First-principles data

Compound; Symmetry; System; Theory; Remark; Result
WPt3; Pmmn; (100) surface, 6.8 Å film; MS-PBEl; -; WF 5.21 eV
W3MoS7Se; Pm, no. 6; ultrathin sheet, 2-layer; r²SCAN+D3(BJ); doubtful; valence band maximum below the vacuum level 5.21 eV